ZnF2 (110), reaction Zn* + 2 F* + H2O(g) → Zn vacancy + ZnF(OH)(g) + HF(g) at a top Zn atom (originally bonded to 5 F), 1.65 nm^2 surface supercell by RPBE//r2SCAN+rVV10 (remark: r2SCAN+rVV10 missed its lab check on which materials etch) → overall reaction energy per atom removed 2.12 eV
GaF3 (amorphous), reaction Ga* + 3 F* + 2 PMe3(g) → Ga vacancy + GaF3(PMe3)2(g) at a top Ga atom (originally bonded to 5 F), 1.39 nm^2 surface supercell by RPBE//r2SCAN+rVV10 (remark: not checked against measurements; one site of one small amorphous model) → overall reaction energy per atom removed -0.05 eV
ScF3(100) surface at a six-coordinate site, reaction Sc* + 3 F* + 3 SiI4(g) → Sc vacancy + ScI3(g) + 3 SiFI3(g) at a top Sc atom (originally bonded to 6 F), 1.62 nm^2 surface supercell by r2SCAN+rVV10 (remark: this method missed its lab check on which materials etch; includes a rearrangement of the surface; the vacancy's form may be peculiar to r2SCAN+rVV10) → overall reaction energy per atom removed 3.47 eV
CdF2 (bulk) (space group Fm-3m), etch reaction CdF2(s) + HBr(g) → CdFBr(g) + HF(g) by rev-vdW-DF2//r2SCAN+rVV10 (remark: only r2SCAN+rVV10 has a lab check's verdict) → overall reaction energy per atom removed 1.50 eV
MnCl2 (bulk) (space group R-3m), etch reaction MnCl2(s) + 2 NMe3(g) → MnCl2(NMe3)2(g) by rev-vdW-DF2//r2SCAN+rVV10 (remark: only r2SCAN+rVV10 has a lab check's verdict) → overall reaction energy per atom removed -0.18 eV
fluorinated (-111)-oriented slab of monoclinic HfO2 with 18.3 × 10¹⁴ fluorine atoms per cm², reaction Hf* + 4 F* + 2 H2(g) → Hf vacancy + HfH2F2(g) + 2 HF(g) at a top Hf atom (originally bonded to 6 F; already out on the surface, 6.3 Å from its lattice site), rebuilt surface structure, A_cell = 1.31 nm² by rev-vdW-DF2//r2SCAN+rVV10 (remark: r2SCAN+rVV10 missed its lab check on which materials etch; the surface has many rebuilt forms, and lower ones may exist; the surface is metastable, as it has a lower form) → overall reaction energy per atom removed 6.39 eV
α-AlF3(01-12) with one added AlF3 unit, reaction Al* + 3 F* + 2 Htfac(g) → AlF(tfac)2(g) + 2 HF(g) (tfac = trifluoroacetylacetonate) at the added Al atom (originally bonded to 5 F), 1.92 nm² cell by HSE06-D3(BJ)//r2SCAN+rVV10 (remark: r2SCAN+rVV10 missed its lab check on which materials etch) → overall reaction energy per atom removed 2.13 eV